Computed values

When an O vacancy near the interface of amorphous SiO2 on amorphous InGaZnO4 (model 2) (6.4 Å into the amorphous InGaZnO4 from interface 2, at a site bonded to 2 Ga + 1 In + 1 Zn, Fermi level at the VBM of amorphous InGaZnO4, against O2 molecules) is calculated with hybrid DFT (HSE06) (remark: one site in one model; includes a wider rearrangement of the stack; not converged with the cell's size; a lower structure may be missing; not checked against measurements), the formation energy (charge +2) is -2.30 eV.